Computed values

| compound | symmetry | case | method | median free path of the heat carriers [nm] | v_median of heat-carrying phonons [km s⁻¹] | thermal-conductivity-weighted median phonon lifetime [ps] |
|---|---|---|---|---|---|---|
| Y2FeAlO6 | P21/c, No. 14 | T = 300 K | r2SCAN+U | 64 | 4.0 | 13 |
| sulvanite-type Cu3VTe4 | P-43m, No. 215 | T = 600 K | r2SCAN+rVV10 | 51 | 1.7 | 29 |
| Pd16S7 | I-43m, No. 217 | T = 300 K | DFT (r2SCAN) | 8.6 | 1.7 | 4.3 |
| half-Heusler LiGaSi | - | T = 300 K | DFT (r2SCAN) | 79 | 3.3 | 16 |
| MgGeB2O6 | C2/c, No. 15 | T = 300 K | DFT (r2SCAN) | 84 | 5.0 | 16 |
| Ho2S3 | Pnma, No. 62 | T = 300 K | DFT (r2SCAN) | 25 | 2.3 | 11 |
| Fe2AlB2 MAB phase | - | T = 300 K | DFT (r2SCAN) | 65 | 4.1 | 15 |
| Mg2PN3 | Cmc21, No. 36 | T = 600 K | DFT (r2SCAN) | 32 | 5.4 | 5.7 |
| Cu2CdGeSe2S2 | Fmm2, No. 42 | T = 300 K | DFT (r2SCAN) | 130 | 2.2 | 61 |
| Ba3MnRu2O9 | P-3m1, No. 164 | T = 600 K | r2SCAN+U | 12 | 3.0 | 3.7 |
| Ba2CuO2Se | P4/mmm | at 300 K | DFT (r2SCAN) | 15 | 2.2 | 7.2 |
| BeSnP2 | I-42d | at 300 K | DFT (r2SCAN) | 430 | 3.0 | 140 |